Simulation summary

splitting of surface-bound N₂H₄ into 2 surface-bound NH₂ fragments on molybdenum(110) with a pre-existing iodine coverage of 6.2 atoms per nm², simulation cell of 1.12 nm² in the surface plane | rev-vdW-DF2 (remark: not checked against measurements) | ΔE_rxn (species adsorbed separately) -2.48 eV
gaseous IrCp(vtms)(CO), name: carbonyl(cyclopentadienyl)(vinyltrimethylsilane)iridium | G0W0@ωB97X-D3(BJ)//ωB97X-D3(BJ) (remark: not checked against measurements) | electron binding energy of occupied level 7, numbered downward from the highest with degenerate levels taken together 10.7 eV | electron binding energy of occupied level 8, numbered downward from the highest with degenerate levels taken together 10.8 eV | electron binding energy of occupied level 9, numbered downward from the highest with degenerate levels taken together 11.2 eV | electron binding energy of occupied level 10, numbered downward from the highest with degenerate levels taken together 13.4 eV | electron binding energy of occupied level 11, numbered downward from the highest with degenerate levels taken together 13.6 eV | electron binding energy of occupied level 12, numbered downward from the highest with degenerate levels taken together 13.7 eV
hydroxylated (0001) slab of hexagonal La₂O₃ (OH coverage: 10.0 nm⁻²), O atom (bonded to Mo) of intact adsorbed MoO2Cl2, adsorption density 0.83 nm⁻² | r2SCAN on r2SCAN+rVV10 geometries (remark: one of several forms of this termination; the surface is metastable, as it has a lower form; partly dissociated, with a bond stretched by over 18%; a bond of the surface opens) | Q_Bader of O (ground state) -0.87 e
Ge(100)-2×1 surface saturated with H–Ge–Ge–OH dimers, all oriented the same way within a row, Cl atom (in Cl3Zr; bonded to Zr; one of 3 alike) of reacted ZrCl4 (split into Cl3HOZr (with OH from the slab, on O) and Cl (on Ge)), adsorption density 0.78 nm⁻² | r2SCAN ΔSCF on r2SCAN+rVV10 geometries (remark: not checked against measurements; other products may be lower) | ΔBE(Cl 2p3/2) vs. Cl bonded to Zr in ZrCl₄(g) -2.46 eV | Cl 2p3/2 CLS in the initial-state approximation, relative to Cl bonded to Zr in isolated ZrCl₄ molecules -1.27 eV | final-state contribution to the Cl 2p3/2 core-level shift relative to Cl bonded to Zr in gas-phase ZrCl₄ -1.19 eV